ordered AlSe$_{0.5}$S$_{0.5}$ [No. 160]
functional: LDA
enthalpy of formation: -0.81 eV/atom

NaMn$_2$InSe$_4$ [No. 121]
functional: PBE
density: 4.223 g/cm³
nearest-neighbor distance averaged over all atoms: 2.580 Å
unit cell dimension a: 6.146 Å
c-axis lattice parameter: 11.73 Å
mean bond length between the Se site and its 4 nearest neighbours: 2.627 Å